Formula, Case, Theory, Remark, "E(+2/+1) − EV, with EV of amorphous InGaZnO4 [eV]", Energy from the +2/+1 transition level up to the amorphous InGaZnO4 CBM [eV], "E(+2/+1) − EV, with EV of amorphous SiO2 [eV]", Energy from the +2/+1 transition level up to the amorphous SiO2 CBM [eV]
interstitial Ga near the interface of amorphous SiO2 on amorphous InGaZnO4 (model 2), "2.3 Å into the amorphous SiO2 from interface 2, bonded to 5 O at charge +3, bonded to 1 O at charge +1", hybrid DFT (HSE06), one site in one model; a metastable level; its depth differs with its charge; this method missed its lab check, 1.78, 0.84, 2.63, 4.84